Simulation summary

uncovered (110) face of molybdenum, surface Mo atom (bonded to 10 Mo, and to C of the adsorbate; level with the adsorbate-free surface's top heavy atom; one of 3 alike) beside intact adsorbed CH3, areal coverage of 0.89 per square nanometer
functional: RPBE ΔSCF on r2SCAN+rVV10 geometries
Mo 3d5/2 BE (vs. E<sub>F</sub>, one-point calibration to experiment): 227.74 eV
ΔBE(Mo 3d5/2) vs. the substrate peak: -0.15 eV